{"formula": "single gas-phase pair of neutral Mg and Rh atoms", "case": "lowest electronic state found, classical scattering by the repulsive part of the potential, by centre-of-mass energy", "xc": "scalar-relativistic r2SCAN", "remark": "not checked against measurements", "momentum-transfer cross section (at 100 eV) [Å²]": 3.50, "momentum-transfer cross section (at 300 eV) [Å²]": 2.10, "momentum-transfer cross section (at 1000 eV) [Å²]": 1.04, "momentum-transfer cross section (at 3000 eV) [Å²]": 0.495}
{"formula": "single gas-phase pair of neutral H and Lu atoms", "case": "lowest electronic state found, classical scattering by the repulsive part of the potential, by centre-of-mass energy", "xc": "scalar-relativistic MP2", "remark": "not checked against measurements", "momentum-transfer cross section (at 100 eV) [Å²]": 1.15, "momentum-transfer cross section (at 300 eV) [Å²]": 0.563, "momentum-transfer cross section (at 1000 eV) [Å²]": 0.220, "momentum-transfer cross section (at 3000 eV) [Å²]": 0.0815}
{"formula": "single gas-phase pair of neutral Cr and Te atoms", "case": "lowest electronic state found, classical scattering by the repulsive part of the potential, by centre-of-mass energy", "xc": "scalar-relativistic CCSD(T)", "remark": "not checked against measurements", "momentum-transfer cross section (at 100 eV) [Å²]": 4.65}
{"formula": "single gas-phase pair of neutral Ne and S atoms", "case": "lowest electronic state found, classical scattering by the repulsive part of the potential, by centre-of-mass energy", "xc": "scalar-relativistic Hartree-Fock", "remark": "not checked against measurements", "momentum-transfer cross section (at 100 eV) [Å²]": 2.23, "momentum-transfer cross section (at 300 eV) [Å²]": 1.30, "momentum-transfer cross section (at 1000 eV) [Å²]": 0.576, "momentum-transfer cross section (at 3000 eV) [Å²]": 0.228}
{"formula": "single gas-phase pair of neutral Zn and Ag atoms", "case": "lowest electronic state found, classical scattering by the repulsive part of the potential, by centre-of-mass energy", "xc": "scalar-relativistic CCSD(T)", "remark": "not checked against measurements", "momentum-transfer cross section (at 100 eV) [Å²]": 4.37}
{"formula": "an isolated pair of neutral Na atoms", "case": "lowest electronic state found, classical scattering by the repulsive part of the potential, by centre-of-mass energy", "xc": "scalar-relativistic PBE0", "remark": "not checked against measurements", "momentum-transfer cross section (at 100 eV) [Å²]": 2.30, "momentum-transfer cross section (at 300 eV) [Å²]": 1.16, "momentum-transfer cross section (at 1000 eV) [Å²]": 0.467, "momentum-transfer cross section (at 3000 eV) [Å²]": 0.186}
{"formula": "single gas-phase pair of neutral S and Hg atoms", "case": "lowest electronic state found, classical scattering by the repulsive part of the potential, by centre-of-mass energy", "xc": "scalar-relativistic CCSD(T)", "remark": "not checked against measurements", "momentum-transfer cross section (at 100 eV) [Å²]": 4.21, "momentum-transfer cross section (at 300 eV) [Å²]": 2.65}
{"formula": "an isolated pair of neutral Xe atoms", "case": "lowest electronic state found, classical scattering by the repulsive part of the potential, by centre-of-mass energy", "xc": "scalar-relativistic r2SCAN", "remark": "this method missed its lab check on noble gases' repulsion below 80 eV", "momentum-transfer cross section (at 100 eV) [Å²]": 7.06, "momentum-transfer cross section (at 300 eV) [Å²]": 4.15, "momentum-transfer cross section (at 1000 eV) [Å²]": 2.22, "momentum-transfer cross section (at 3000 eV) [Å²]": 1.16}
{"formula": "isolated neutral Re–Re atom pair", "case": "lowest electronic state found, classical scattering by the repulsive part of the potential, by centre-of-mass energy", "xc": "scalar-relativistic CCSD(T)", "remark": "not checked against measurements; less sure, as one determinant describes the pair poorly", "momentum-transfer cross section (at 100 eV) [Å²]": 5.08}
{"formula": "single gas-phase pair of neutral Ru and La atoms", "case": "lowest electronic state found, classical scattering by the repulsive part of the potential, by centre-of-mass energy", "xc": "scalar-relativistic CCSD(T)", "remark": "not checked against measurements; less sure, as one determinant describes the pair poorly", "momentum-transfer cross section (at 100 eV) [Å²]": 4.99, "momentum-transfer cross section (at 300 eV) [Å²]": 3.42, "momentum-transfer cross section (at 1000 eV) [Å²]": 1.98}
{"formula": "single gas-phase pair of neutral Se and Lu atoms", "case": "lowest electronic state found, classical scattering by the repulsive part of the potential, by centre-of-mass energy", "xc": "scalar-relativistic LDA", "remark": "not checked against measurements", "momentum-transfer cross section (at 100 eV) [Å²]": 4.69, "momentum-transfer cross section (at 300 eV) [Å²]": 3.00, "momentum-transfer cross section (at 1000 eV) [Å²]": 1.69, "momentum-transfer cross section (at 3000 eV) [Å²]": 0.949}
{"formula": "single gas-phase pair of neutral Co and Hf atoms", "case": "lowest electronic state found, classical scattering by the repulsive part of the potential, by centre-of-mass energy", "xc": "scalar-relativistic LDA", "remark": "not checked against measurements", "momentum-transfer cross section (at 100 eV) [Å²]": 3.77, "momentum-transfer cross section (at 300 eV) [Å²]": 2.55, "momentum-transfer cross section (at 1000 eV) [Å²]": 1.52, "momentum-transfer cross section (at 3000 eV) [Å²]": 0.850}
{"formula": "single gas-phase pair of neutral Sn and Hf atoms", "case": "lowest electronic state found, classical scattering by the repulsive part of the potential, by centre-of-mass energy", "xc": "scalar-relativistic ωB97M-V", "remark": "not checked against measurements", "momentum-transfer cross section (at 100 eV) [Å²]": 5.56, "momentum-transfer cross section (at 300 eV) [Å²]": 3.55, "momentum-transfer cross section (at 1000 eV) [Å²]": 2.03, "momentum-transfer cross section (at 3000 eV) [Å²]": 1.14}
{"formula": "single gas-phase pair of neutral P and Re atoms", "case": "lowest electronic state found, classical scattering by the repulsive part of the potential, by centre-of-mass energy", "xc": "scalar-relativistic MP2", "remark": "not checked against measurements", "momentum-transfer cross section (at 100 eV) [Å²]": 3.96, "momentum-transfer cross section (at 300 eV) [Å²]": 2.47}
{"formula": "single gas-phase pair of neutral S and Co atoms", "case": "lowest electronic state found, classical scattering by the repulsive part of the potential, by centre-of-mass energy", "xc": "scalar-relativistic ωB97M-V", "remark": "not checked against measurements", "momentum-transfer cross section (at 100 eV) [Å²]": 2.86, "momentum-transfer cross section (at 300 eV) [Å²]": 1.76, "momentum-transfer cross section (at 1000 eV) [Å²]": 0.910, "momentum-transfer cross section (at 3000 eV) [Å²]": 0.427}
{"formula": "single gas-phase pair of neutral F and Pb atoms", "case": "lowest electronic state found, classical scattering by the repulsive part of the potential, by centre-of-mass energy", "xc": "scalar-relativistic LDA", "remark": "not checked against measurements", "momentum-transfer cross section (at 100 eV) [Å²]": 3.46, "momentum-transfer cross section (at 300 eV) [Å²]": 2.12, "momentum-transfer cross section (at 1000 eV) [Å²]": 1.09, "momentum-transfer cross section (at 3000 eV) [Å²]": 0.533}